Al4 Cu1 Ni2 Pt1 [P4mm, #99] by SG4 -> D(E) averaged from about 0.2 eV below to about 0.2 eV above E_F 0.323 states/eV per atom
Ca1 Ni3 O4 [Pm-3n, #223], neutral O vacancy (V_O), 32-atom cell, from the pure elements by r2SCAN -> E_form 4.5 eV